Formula, Case, Method, Remark, Result
formation of surface-bound C6H6 and O from adsorbed cyclo[CH(O)CHCHCHCHCH] on Ru(10-11), -, r²SCAN+rVV10//rev-vdW-DF2, the same calculation in rev-vdW-DF2 missed its lab check, activation energy (E_a) relative to the adsorbed reactant state 0.53 eV
transfer of the acetylacetonate ligand from adsorbed Al(N(CH3)2)2(acac) to the Al/Sc-terminated Al3Sc(111) surface to leave adsorbed Al(N(CH3)2)2, acac: acetylacetonate, optB88-vdW//rev-vdW-DF2, the same calculation in rev-vdW-DF2 missed its lab check; DFT didn't follow the whole path, activation energy (E_a) relative to the adsorbed reactant state 0.83 eV; E_TS relative to the gas-phase reactant -1.32 eV
splitting of chemisorbed CF2C(O)CHC(CF3)O into adsorbed CF3CCHC(CF2)O and an oxygen adatom on Al-terminated θ-CuAl2(001), -, rev-vdW-DF2, this method missed its lab check; further bonds break past the saddle, activation energy (E_a) relative to the adsorbed reactant state 0.27 eV
Al(C5H5)(N(CH3)2)2* decomposition to Al(N(CH3)2)2* and C5H5* on the Al/Co-terminated CoAl(110) slab, -, r²SCAN+rVV10//rev-vdW-DF2, the same calculation in rev-vdW-DF2 missed its lab check; the program warned about an electronic state; the energy of spin polarization is rev-vdW-DF2's; the slab's lower magnetic state isn't used, activation energy (E_a) relative to the adsorbed reactant state 0.55 eV
decomposition of chemisorbed or physisorbed CH3CH(CH3)NC(CH2)NC(CH3)CH3 to surface-bound CH3CH(CH2)NC(CH2)NC(CH3)CH3 and H on Ni/Si-terminated NiSi(111), -, optB88-vdW//rev-vdW-DF2, the same calculation in rev-vdW-DF2 missed its lab check, activation energy (E_a) relative to the adsorbed reactant state 1.86 eV
BHCl2* dissociation to BHCl* + Cl* at the (111) surface of nickel, -, optB88-vdW//rev-vdW-DF2, the same calculation in rev-vdW-DF2 missed its lab check, activation energy (E_a) relative to the adsorbed reactant state 0.13 eV; E_TS relative to the gas-phase reactant -1.30 eV
CH2CH2CHC* dissociation to CHCH2CHC* + H* at the (211) surface of rhodium, -, rev-vdW-DF2, this method missed its lab check, activation energy (E_a) relative to the adsorbed reactant state 0.45 eV
the reaction CH3C(CH)OH* → CH3C(CH)O* + H* on Ir(211), -, RPBE//rev-vdW-DF2, "the barrier may be too low, as DFT didn't follow the whole path", activation energy (E_a) relative to the adsorbed reactant state 0.49 eV
splitting of CoH(PF3)2* into co-products CoH(PF3)* and PF3* on the (0001) face of cobalt, -, optB88-vdW//rev-vdW-DF2, the same calculation in rev-vdW-DF2 missed its lab check; an earlier saddle may be higher; the saddle is mainly another motion than the bond's breaking, activation energy (E_a) relative to the adsorbed reactant state 0.43 eV
the reaction Al(N(CH3)2)2I* → Al(N(CH3)2)2* + I* on Al-terminated γ-TiAl(110), -, rev-vdW-DF2, this method missed its lab check, activation energy (E_a) relative to the adsorbed reactant state 0.22 eV; E_TS relative to the gas-phase reactant -2.69 eV
reaction Al(N(CH3)2)(CH3)2* → Al(N(CH3)2)(CH3)* + CH3* on Mo(321), -, optB88-vdW//rev-vdW-DF2, the same calculation in rev-vdW-DF2 missed its lab check, activation energy (E_a) relative to the adsorbed reactant state 0.07 eV; E_TS relative to the gas-phase reactant -2.90 eV
CH3CHCH2* → CH3CCH2* + H* on the Si-terminated tetragonal WSi2(112) surface, -, rev-vdW-DF2, this method missed its lab check, activation energy (E_a) relative to the adsorbed reactant state 1.24 eV; E_TS relative to the gas-phase reactant -0.10 eV